Computed values

compound; space group; case; theory; result
LuFe₂O₄; R3̄m; ferromagnetic (101̄0) planes stacked antiferromagnetically; optB88-vdW; maximum atom-resolved spin moment 3.495 μ_B
Cu₂ZnHfO₄; P3̄m1; -; DFT-PBE; calculated energy gap 0.00 eV
Li₄Au₂GaPb; R3m; biaxially strained by -1% in the (101̄0) plane; MACE-MPA-0 (machine-learned potential); "E(ε) − E(0) 0.771 meV/atom; mean in-plane normal stress in the tension-positive convention -0.739 GPa"
WZrTe4; P21/m; on the lattice of WMoTe4; PBE+D3(BJ); density of states within about 0.4 eV of the Fermi energy 0.400 states/eV per atom